Formula & Symmetry & Theory & Result \\
\hline
Co2SeS3 & Pm & r2SCAN meta-GGA & maximum local magnetic moment 1.13 Bohr magnetons; μ_0M_s 0.26 T; absolute value of the spin polarization at E_F 100 %; min(E_non-FM) − E_FM 38 meV per magnetic atom \\
Cd2EuGePt & I4mm & r2SCAN meta-GGA & maximum local magnetic moment 6.79 Bohr magnetons; μ_0M_s 0.00 T; absolute value of the spin polarization at E_F 0.0 %; min(E_non-FM) − E_FM -3 meV per magnetic atom \\
B4CeRe5 & P2/m & r2SCAN meta-GGA & maximum local magnetic moment 0.67 Bohr magnetons; μ_0M_s 0.00 T; absolute value of the spin polarization at E_F 0.0 %; min(E_non-FM) − E_FM -4.7 meV per magnetic atom \\
Zr2Mo2I5Cl9 & P1 & r2SCAN+U & maximum local magnetic moment 2.15 Bohr magnetons; μ_0M_s 0.00 T; min(E_non-FM) − E_FM -112 meV per magnetic atom \\